Computed values

DFT (r2SCAN) gives V3W5 (Im-3m) a density of states N(E) averaged over approximately EF ± 0.2 eV of 0.563 states/eV per atom.
PET-MAD-S 1.6 (machine-learned potential) gives KBiSeTe (R3m) a Hill-averaged shear modulus GH of 16.36 GPa, a Hill-averaged Young's modulus of 41.29 GPa, a C11 of 53.92 GPa, a C12 of 15.75 GPa, a C13 of 19.53 GPa and a C33 of 42.92 GPa.
hybrid DFT (HSE06) predicts that infinite-layer LaNiO2 (at 10 GPa) has a density of states N(E) averaged over approximately EF ± 0.2 eV of 0.073 states/eV per atom, a spin polarization P close to the Fermi level of 75.15 % and a largest local spin magnetic moment μ_spin of 0.994 μ_B.
DFT (r2SCAN) gives NiAg2Cu5 (Pmmm) a density of states N(E) averaged over approximately EF ± 0.2 eV of 0.343 states/eV per atom.
optB88-vdW gives oxygen (Cmcm) (started as P-1) a Hill-averaged shear modulus GH of 7.42 GPa, a Hill-averaged Young's modulus of 19.85 GPa, an energy relative to the Cmcm phase of 0.02 meV atom⁻¹ and a polycrystalline Poisson's ratio ν (Hill average) of 0.337.
PBEsol+U predicts that MgMnF6 (Fm-3m) (spins 90° spiral) has a computed VBM–CBM gap of 2.8 eV.
rev-vdW-DF2 gives PSeSN3Cl2 (P-1) (on the lattice of VSeSN3Cl2) a hole effective mass mh* harmonically averaged over directions of 0.891 m_e.
CHGNet 0.3.0 (machine-learned potential) predicts that Ba2Fe2OSe2Cl2 (I4/mmm) has a V/N of 23 Å3/atom.
hybrid DFT (HSE06) gives cesium hexachloroantimonate (R-3m) a computed minimum direct band gap of 3.296 eV.
BEEF-vdW gives In5SnSb2AsTe (P1) (+1% biaxial strain in the (001) plane) a computed VBM–CBM gap of 0.0 eV.
MACE-MPA-0 (machine-learned potential) predicts that AlGa2N2P (P3m1) (remark: without LO-TO splitting) has a top zone-centre optical mode of 587 cm^-1.
DFT (PBEsol) predicts that Sn5S2SeTe2 (I4mm) has a power reflection coefficient at 589 nm of 62.51 %, an index of refraction n for 589 nm light of 4.106, an extinction coefficient k at 589 nm of 4.211, an index of refraction n for 193 nm light of 1.081 and an extinction coefficient k at 193 nm of 2.030.
DFT (PBEsol) gives TaNb2MoCo8 (P3m1) (at 10 GPa) a density of states N(E) averaged over approximately EF ± 0.4 eV of 1.451 states/eV per atom and a spin polarization P close to the Fermi level of -1.60 %.
hybrid DFT (HSE06) predicts that ZrTi3Pd4In2Sb2 (C2) has a V/N of 20 Å3/atom.
DFT (r2SCAN) predicts that rock-salt InP (Fm-3m) (+0.8% uniaxial strain along [110]) has a ρ of 5.815 g/cm3, a mean nearest-neighbour (NN) spacing of 2.744 Å, a shortest bond length from In to its first coordination sphere of 2.744 Å, a distance from In to its farthest first-shell neighbor of 2.754 Å and a mean lateral strain ε_lat of -0.206 %. Experiment gives unstrained InP (cubic -43m, F-43m) a density of 4787 kg/m³, or 4.787 g/cm³.
DFT-LDA predicts that GaAsS4 (I-4) has a V/N of 22 Å3/atom.